DFT results

Crystal & Space group & System & Theory & Remark & Minimum Rh–Se interatomic distance in charge state -2 [angstrom] & Displacement of Rh from the lattice site in charge state -2 [angstrom] \\
\hline
2H-molybdenum diselenide & P6$_3$/mmc, hexagonal & $\mathrm{Rh_{Mo}}$ defect & DD-RSH-CAM & this charge state isn't settled & 2.39 & 0.64 \\